* ZnInGaO4 (Cmcm), N on O's site, site 8g at 0.24 0.51 0.25: hybrid DFT (HSE06) (0/1-) CTL above the VBM 1.23 eV, (0/1-) CTL below the CBM 1.51 eV
* ZnMg$_{3}$O$_{4}$ (Pmmm), O-site Cl, Wyckoff position 2s (0.5, 0, 0.24): hybrid DFT (HSE06) (1+/0) CTL above the VBM 4.85 eV, (1+/0) CTL below the CBM 0.03 eV
* SnHgCu$_{2}$Se$_{3}$S (Cm), H interstitial: hybrid DFT (HSE06) (1+/0) CTL above the VBM 0.41 eV, (1+/0) CTL below the CBM 0.00 eV
* SrSbS$_{2}$F (P$\bar{1}$), S-site Cl, Wyckoff site 2i, x = 0.22, y = 0.96, z = 0.19: hybrid DFT (HSE06) (remark: further charges may be stable) (1+/1-) CTL above the VBM 1.98 eV, (1+/1-) CTL below the CBM 0.08 eV